Calculated properties

Q: What does HSE06 ΔSCF on r²SCAN+rVV10 geometries give for a Si atom (in Cl4Si2; bonded to 2 Cl and Si, and to N of the surface; one of 2 alike) of reacted Si2Cl6 (split into Cl4Si2 (on Ga and N) and 2 × Cl (on Ga)) on clean (101̄0) surface of GaN (at a coverage of 1.01/nm²) (remark: its lab check passed, but had no case like this; other products may be lower)?
A: The core-level Si 2p3/2 binding energy (from the vacuum level of the adsorbate-free surface, calibrated to one measured line) is 107.55 eV.

Q: What does PBEsol ΔSCF on r²SCAN+rVV10 geometries give for a Si atom (bonded to 2 H and 2 I) of intact adsorbed SiH2I2 on clean anatase TiO₂(101) (at a coverage of 0.86/nm²) (remark: its lab check passed, but had no case like this; at best metastable, as a reacted form is lower)?
A: The core-level Si 2p3/2 binding energy (from the vacuum level of the adsorbate-free surface, calibrated to one measured line) is 107.40 eV.

Task: estimate the PBEsol ΔSCF on r²SCAN+rVV10 geometries result for a surface Si atom (bonded to N and 2 Si, and to N of the adsorbate; 1.2 Å below the adsorbate-free surface's top heavy atom) beside reacted NF3 (split into N (on Si) and 3 × F (on Si)) on Si(100)-(2×1), with one NH2 and one H on each dimer, and every NH2 on the same side of the row (coverage 0.85 per nm²) (remark: other products may be lower).
Answer: core-level Si 2p3/2 binding energy (from the vacuum level of the adsorbate-free surface, calibrated to one measured line) 104.51 eV and core-level Si 2p3/2 binding-energy shift (relative to the substrate's own line) 1.13 eV

Task: estimate the r²SCAN ΔSCF on r²SCAN+rVV10 geometries result for a Si atom (in C2H7NSi; bonded to H and N, and to O and Ir of the surface) of reacted SiH3(NMe2) (split into C2H7NSi (on Ir and O), H (on Ir) and OH (with O from the slab, with no bond to the surface)) on O-covered Ir(111) (0.25 ML, fcc sites, 2×2) (at a coverage of 0.98/nm²) (remark: its lab check passed, but had no case like this; other products may be lower).
Answer: core-level Si 2p3/2 binding energy (from the Fermi level, calibrated to one measured line) 100.25 eV

Q: What does r²SCAN ΔSCF on r²SCAN+rVV10 geometries give for a surface Si atom (bonded to 3 O, and to C of the adsorbate; 2.3 Å below the adsorbate-free surface's top heavy atom) beside reacted AlMe3 (split into C2H6AlCl (with Cl from the slab, with no bond to the surface) and CH3 (on Si)) on Cl-terminated α-cristobalite SiO₂(101) (4.9 Cl/nm²) (at a coverage of 0.61/nm²) (remark: its lab check passed, but had no case like this; other products may be lower)?
A: The core-level Si 2p3/2 binding energy (from the vacuum level of the adsorbate-free surface, calibrated to one measured line) is 108.17 eV, the core-level Si 2p3/2 binding-energy shift (relative to the substrate's own line) is -0.87 eV, the initial-state part of the Si 2p3/2 shift (relative to the substrate's own line) is -0.81 eV and the final-state (screening) part of the Si 2p3/2 shift (relative to the substrate's own line) is -0.06 eV.

Q: What does PBEsol ΔSCF on r²SCAN+rVV10 geometries give for a surface Si atom (bonded to O and 2 Ge, and to O of the adsorbate; 1.2 Å below the adsorbate-free surface's top heavy atom) beside adsorbed atomic O on dimer-reconstructed Si₀.₅Ge₀.₅(100) bearing OH on Si and H on Ge in all dimers, in an alternating left-right pattern along the row (at a coverage of 0.82/nm²) (remark: one random arrangement of the alloy; a bond of the surface opens)?
A: The core-level Si 2p3/2 binding energy (from the vacuum level of the adsorbate-free surface, calibrated to one measured line) is 105.24 eV and the core-level Si 2p3/2 binding-energy shift (relative to the substrate's own line) is 1.48 eV.

Q: What does PBEsol ΔSCF on r²SCAN+rVV10 geometries give for a Si atom (bonded to 2 H and 2 N, and to 3 Ru of the surface) of intact adsorbed SiH2(NEt2)2 on Ru(0001), with a full layer of H in fcc hollows (coverage 0.63 per nm²) (remark: its lab check passed, but had no case like this; at best metastable, as a reacted form is lower)?
A: The core-level Si 2p3/2 binding energy (from the Fermi level, calibrated to one measured line) is 100.61 eV.

Q: What does HSE06 ΔSCF on r²SCAN+rVV10 geometries give for a Si atom (in a molecule with no bond to the surface; bonded to 2 H and 2 N) of intact adsorbed SiH2(NEt2)2 on β-Si3N4(0001) with 6.0 NH2 and 6.0 NH per nm² (coverage 0.67 per nm²) (remark: its lab check passed, but had no case like this)?
A: The core-level Si 2p3/2 binding energy (from the vacuum level of the adsorbate-free surface, calibrated to one measured line) is 105.47 eV and the core-level Si 2p3/2 binding-energy shift (relative to the substrate's own line) is 0.79 eV.

Q: What does r²SCAN ΔSCF on r²SCAN+rVV10 geometries give for a Si atom (in CH3Cl2Si; bonded to C and 2 Cl, and to O of the surface) of reacted SiMeCl3 (split into CH3Cl2Si (on O) and Cl (on Hf)) on amorphous HfO₂ surface at a coverage of 6.7 OH per nm² (at a coverage of 0.84/nm²) (remark: its lab check passed, but had no case like this; one small patch, and a learned potential made the glass; other products may be lower)?
A: The core-level Si 2p3/2 binding energy (from the vacuum level of the adsorbate-free surface, calibrated to one measured line) is 107.28 eV.

Task: estimate the PBEsol ΔSCF on r²SCAN+rVV10 geometries result for a Si atom (in C3H9Si; bonded to 3 C, and to O of the surface) of reacted SiMe3F (split into C3H9Si (on O) and F (on Zr)) on bare monoclinic ZrO2(-111) (coverage 0.75 per nm²) (remark: its lab check passed, but had no case like this; other products may be lower).
Answer: core-level Si 2p3/2 binding energy (from the vacuum level of the adsorbate-free surface, calibrated to one measured line) 105.89 eV

Task: estimate the r²SCAN ΔSCF on r²SCAN+rVV10 geometries result for a Si atom (in Cl5Si2; bonded to 3 Cl and Si) of the adsorbed product of the step O-H* + Si2Cl6 → O-Si(SiCl3)Cl2* + HCl (SiCl3 = trichlorosilyl) on GaAs(110), with one OH on each top Ga and one H on each top As (coverage 0.74 per nm²) (remark: its lab check passed, but had no case like this; the surface is metastable, as it has a lower form; the product may have lower forms).
Answer: core-level Si 2p3/2 binding energy (from the vacuum level of the adsorbate-free surface, calibrated to one measured line) 107.93 eV

Task: estimate the HSE06 ΔSCF on r²SCAN+rVV10 geometries result for a surface Si atom (bonded to 3 C, and to Cl of the adsorbate; level with the adsorbate-free surface's top heavy atom) beside reacted HCl (split into Cl (on Si) and H (on C)) on non-passivated (112̄0) surface of 4H-SiC (at a coverage of 0.93/nm²) (remark: other products may be lower).
Answer: core-level Si 2p3/2 binding energy (from the vacuum level of the adsorbate-free surface, calibrated to one measured line) 105.66 eV and core-level Si 2p3/2 binding-energy shift (relative to the substrate's own line) 0.09 eV